| compound | space group | case | theory | result |
|---|---|---|---|---|
| Y$_{2}$Ge | P31m | Al$_\text{Ge}$ center (site 2 of 2), 1 in 9 | HSE06 hybrid DFT | density of states within about 0.4 eV of the Fermi level 0.883 states/eV per atom |
| Ga$_{4}$P$_{3}$Bi | P$\bar{4}$3m | - | HSE06 hybrid DFT | volume 22.9 Å³ per atom |
| NaAsS2 | Cc | P substituting for S (4-fold site), 1 in 16 | HSE06 hybrid DFT | calculated gap between filled and empty levels 0.904 eV; net spin moment of the cell 1 μB; largest spin moment on one atom 0.287 μB |
| AuCu$_{2}$(110) surface | I4/mmm | 6.5 Å film | DFT (PBEsol) | density of states within about 0.2 eV of the Fermi level 0.286 states/eV per atom |
| ZrVSe$_{4}$ | P2/m | - | TM | density of states within about 0.2 eV of the Fermi level 0.430 states/eV per atom; spin polarisation near the Fermi level 70.78 %; largest spin moment on one atom 1.321 μB |
| BaAu$_{3}$Si | R3 | v$_\text{Si}$ (q = 0) center, 35-atom cell | HSE06 hybrid DFT | density of states within about 0.4 eV of the Fermi level 0.262 states/eV per atom |
| Ta$_{8}$Au(110) surface | I4/mmm | 13.6 Å film | r2SCAN meta-GGA | calculated band gap 0.00 eV |
| Ti$_{2}$W | I4/mmm | - | r2SCAN meta-GGA | lattice constant a 3.225 Å; lattice constant c 9.554 Å; density 9.343 g/cm³; mean distance to the nearest neighbour 2.707 Å; shortest distance between two atoms 2.707 Å |
| Cs$_{3}$K$_{2}$AuAs$_{2}$ | - | film, in (11$\bar{2}$0) orientation,, about 9 Å thick (on the ordered crystal's own axes), with Cu for the outermost Au | HSE06 hybrid DFT | calculated smallest direct gap 0.619 eV |
| IrIn2 | Fm-3m | (110) surface, 6.7 Å film | HSE06 hybrid DFT | calculated band gap 0.00 eV |
| cubic Laves phase ZrCr$_{2}$ | - | Zr$_\text{Cr}$ (q = 0) center, 24-atom cell, Cr-rich | DFT (PBEsol) | formation energy 1.42 eV |
| Ni$_{9}$ZnSb$_{2}$ | P4/mmm | - | r2SCAN meta-GGA | lattice constant a 3.657 Å; lattice constant c 10.80 Å |